Calculated properties

Pb on Cd's site in wurtzite CdS (P63mc) was studied in HSE06, where its nearest-neighbour Pb–S distance, charge state +2 equals 2.50 Å, its distance of the Pb atom from the lattice site, charge +2 equals 0.02 Å, its nearest-neighbour Pb–S distance, charge state +1 equals 2.64 Å and its distance of the Pb atom from the lattice site, charge +1 equals 0.03 Å.